First-principles data

[a collision-limit estimate on CCSD(T)//PBE0-D3(BJ)] the gas-phase reaction GeH3(NH2) → GeH3 + NH2 (remark: not checked against measurements): log10 of an upper bound on the high-pressure rate constant in s⁻¹ (200 °C) = -20.7, log10 of an upper bound on the high-pressure rate constant in s⁻¹ (300 °C) = -14.0, log10 of an upper bound on the high-pressure rate constant in s⁻¹ (400 °C) = -9.4
[a collision-limit estimate on r2SCAN-D4//PBE0-D3(BJ)] gas-phase reaction NbBr2 → NbBr + Br (remark: not checked against measurements): log10 of an upper bound on the high-pressure rate constant in s⁻¹ (200 °C) = -30.6, log10 of an upper bound on the high-pressure rate constant in s⁻¹ (300 °C) = -22.5, log10 of an upper bound on the high-pressure rate constant in s⁻¹ (400 °C) = -16.7
[a collision-limit estimate on PBE0-D3(BJ)] gas-phase reaction Cu(nacnac)(NH3) → Cu(nacnac) + NH3, nacnac: N,N'-dimethyl-2,4-pentanediiminato (remark: not checked against measurements): log10 of an upper bound on the high-pressure rate constant in s⁻¹ (200 °C) = 8.4, log10 of an upper bound on the high-pressure rate constant in s⁻¹ (300 °C) = 9.8, log10 of an upper bound on the high-pressure rate constant in s⁻¹ (400 °C) = 10.7
[a collision-limit estimate on CCSD(T)//PBE0-D3(BJ)] the gas-phase reaction Hf(GeH3)(NMe2)3 → Hf(NMe2)3 + GeH3 (remark: not checked against measurements): log10 of an upper bound on the high-pressure rate constant in s⁻¹ (200 °C) = -15.4, log10 of an upper bound on the high-pressure rate constant in s⁻¹ (300 °C) = -9.5, log10 of an upper bound on the high-pressure rate constant in s⁻¹ (400 °C) = -5.4
[a collision-limit estimate on ωB97M(2)//PBE0-D3(BJ)] the gas-phase reaction W(C6H6)(CO)3 → W(C6H6)(CO)2 + CO (remark: not checked against measurements; a ground state's spin is unsure): log10 of an upper bound on the high-pressure rate constant in s⁻¹ (200 °C) = -9.5, log10 of an upper bound on the high-pressure rate constant in s⁻¹ (300 °C) = -4.7, log10 of an upper bound on the high-pressure rate constant in s⁻¹ (400 °C) = -1.3
[a collision-limit estimate on CCSD(T)//PBE0-D3(BJ)] gas-phase reaction TaF4(OtBu) → TaF3(OtBu) + F (remark: not checked against measurements): log10 of an upper bound on the high-pressure rate constant in s⁻¹ (200 °C) = -47.2, log10 of an upper bound on the high-pressure rate constant in s⁻¹ (300 °C) = -35.8, log10 of an upper bound on the high-pressure rate constant in s⁻¹ (400 °C) = -27.8
[a collision-limit estimate on ωB97M-V//PBE0-D3(BJ)] gas-phase reaction [Lu(NMe2)3]2 → 2 Lu(NMe2)3 (remark: not checked against measurements): log10 of an upper bound on the high-pressure rate constant in s⁻¹ (200 °C) = -11.2, log10 of an upper bound on the high-pressure rate constant in s⁻¹ (300 °C) = -5.8, log10 of an upper bound on the high-pressure rate constant in s⁻¹ (400 °C) = -2.1
[a collision-limit estimate on ωB97M(2)//PBE0-D3(BJ)] gas-phase reaction InH2(NHtBu) → InH2 + NHtBu (remark: not checked against measurements): log10 of an upper bound on the high-pressure rate constant in s⁻¹ (200 °C) = -15.0, log10 of an upper bound on the high-pressure rate constant in s⁻¹ (300 °C) = -9.1, log10 of an upper bound on the high-pressure rate constant in s⁻¹ (400 °C) = -5.0
[a collision-limit estimate on CCSD(T)//PBE0-D3(BJ)] gas-phase reaction WO(OH)4 → WO(OH)3 + OH (remark: not checked against measurements): log10 of an upper bound on the high-pressure rate constant in s⁻¹ (200 °C) = -25.0, log10 of an upper bound on the high-pressure rate constant in s⁻¹ (300 °C) = -17.4, log10 of an upper bound on the high-pressure rate constant in s⁻¹ (400 °C) = -12.1
[a collision-limit estimate on CCSD(T)//PBE0-D3(BJ)] gas-phase reaction BiMe2(NH2) → BiMe2 + NH2 (remark: not checked against measurements): log10 of an upper bound on the high-pressure rate constant in s⁻¹ (200 °C) = -8.1, log10 of an upper bound on the high-pressure rate constant in s⁻¹ (300 °C) = -3.7, log10 of an upper bound on the high-pressure rate constant in s⁻¹ (400 °C) = -0.5
[a collision-limit estimate on ωB97M(2)//PBE0-D3(BJ)] gas-phase reaction [WOCl4]2 → 2 WOCl4 (remark: not checked against measurements): log10 of an upper bound on the high-pressure rate constant in s⁻¹ (200 °C) = 12.9
[a collision-limit estimate on ωB97M(2)//PBE0-D3(BJ)] gas-phase reaction SF3 → SF2 + F (remark: not checked against measurements): log10 of an upper bound on the high-pressure rate constant in s⁻¹ (200 °C) = -9.6, log10 of an upper bound on the high-pressure rate constant in s⁻¹ (300 °C) = -5.1, log10 of an upper bound on the high-pressure rate constant in s⁻¹ (400 °C) = -2.0
[a collision-limit estimate on PBE0-D3(BJ)] gas-phase reaction BF → B + F (remark: not checked against measurements): log10 of an upper bound on the high-pressure rate constant in s⁻¹ (200 °C) = -66.1, log10 of an upper bound on the high-pressure rate constant in s⁻¹ (300 °C) = -51.7, log10 of an upper bound on the high-pressure rate constant in s⁻¹ (400 °C) = -41.6
[a collision-limit estimate on ωB97M(2)//PBE0-D3(BJ)] gas-phase reaction Sr(OEt)2 → Sr(OEt) + OEt (remark: not checked against measurements): log10 of an upper bound on the high-pressure rate constant in s⁻¹ (200 °C) = -22.9, log10 of an upper bound on the high-pressure rate constant in s⁻¹ (300 °C) = -15.7, log10 of an upper bound on the high-pressure rate constant in s⁻¹ (400 °C) = -10.6
[a collision-limit estimate on r2SCAN-D4//PBE0-D3(BJ)] gas-phase reaction WCl2(OH)4 → WCl2(OH)3 + OH (remark: not checked against measurements): log10 of an upper bound on the high-pressure rate constant in s⁻¹ (200 °C) = -17.5, log10 of an upper bound on the high-pressure rate constant in s⁻¹ (300 °C) = -11.3, log10 of an upper bound on the high-pressure rate constant in s⁻¹ (400 °C) = -6.9
[a collision-limit estimate on ωB97M-V//PBE0-D3(BJ)] gas-phase reaction Ag(hfac)(OH2) → Ag(hfac) + H2O, hfac: hexafluoroacetylacetonato (remark: not checked against measurements): log10 of an upper bound on the high-pressure rate constant in s⁻¹ (200 °C) = 10.2, log10 of an upper bound on the high-pressure rate constant in s⁻¹ (300 °C) = 11.3, log10 of an upper bound on the high-pressure rate constant in s⁻¹ (400 °C) = 12.0
[a collision-limit estimate on ωB97M(2)//PBE0-D3(BJ)] gas-phase reaction CoI2 → CoI + I (remark: not checked against measurements; spin-orbit coupling is treated only roughly): log10 of an upper bound on the high-pressure rate constant in s⁻¹ (200 °C) = -14.2, log10 of an upper bound on the high-pressure rate constant in s⁻¹ (300 °C) = -8.9, log10 of an upper bound on the high-pressure rate constant in s⁻¹ (400 °C) = -5.2
[a collision-limit estimate on ωB97M-V//PBE0-D3(BJ)] gas-phase reaction Ta(nBu)Cl4 → TaCl4 + nBu (remark: not checked against measurements): log10 of an upper bound on the high-pressure rate constant in s⁻¹ (200 °C) = -2.8, log10 of an upper bound on the high-pressure rate constant in s⁻¹ (300 °C) = 1.2, log10 of an upper bound on the high-pressure rate constant in s⁻¹ (400 °C) = 4.0
[a collision-limit estimate on CCSD(T)//PBE0-D3(BJ)] gas-phase reaction GaEt3(NCMe) → GaEt3 + MeCN, NCMe: acetonitrile (remark: not checked against measurements): log10 of an upper bound on the high-pressure rate constant in s⁻¹ (200 °C) = 11.9, log10 of an upper bound on the high-pressure rate constant in s⁻¹ (300 °C) = 12.8
[a collision-limit estimate on r2SCAN-D4//PBE0-D3(BJ)] gas-phase reaction Ge(NMe2)2(OiPr)2 → Ge(NMe2)(OiPr)2 + NMe2 (remark: not checked against measurements): log10 of an upper bound on the high-pressure rate constant in s⁻¹ (200 °C) = -9.0, log10 of an upper bound on the high-pressure rate constant in s⁻¹ (300 °C) = -3.8, log10 of an upper bound on the high-pressure rate constant in s⁻¹ (400 °C) = -0.1
[a collision-limit estimate on PBE0-D3(BJ)] gas-phase reaction SI → S + I (remark: not checked against measurements; spin-orbit coupling is treated only roughly): log10 of an upper bound on the high-pressure rate constant in s⁻¹ (200 °C) = -10.3, log10 of an upper bound on the high-pressure rate constant in s⁻¹ (300 °C) = -5.9, log10 of an upper bound on the high-pressure rate constant in s⁻¹ (400 °C) = -2.8
[a collision-limit estimate on ωB97M(2)//PBE0-D3(BJ)] gas-phase reaction [Zn(NiPr2)2]2 → 2 Zn(NiPr2)2 (remark: not checked against measurements): log10 of an upper bound on the high-pressure rate constant in s⁻¹ (200 °C) = 12.8
[a collision-limit estimate on ωB97M(2)//PBE0-D3(BJ)] gas-phase reaction ScCl2(SH) → ScCl2 + SH (remark: not checked against measurements): log10 of an upper bound on the high-pressure rate constant in s⁻¹ (200 °C) = -24.7, log10 of an upper bound on the high-pressure rate constant in s⁻¹ (300 °C) = -17.4, log10 of an upper bound on the high-pressure rate constant in s⁻¹ (400 °C) = -12.3
[a collision-limit estimate on ωB97M-V//PBE0-D3(BJ)] gas-phase reaction Ir(hfac)3 → Ir(hfac)2 + hfac, hfac: hexafluoroacetylacetonato (remark: not checked against measurements): log10 of an upper bound on the high-pressure rate constant in s⁻¹ (200 °C) = -14.6, log10 of an upper bound on the high-pressure rate constant in s⁻¹ (300 °C) = -8.1, log10 of an upper bound on the high-pressure rate constant in s⁻¹ (400 °C) = -3.6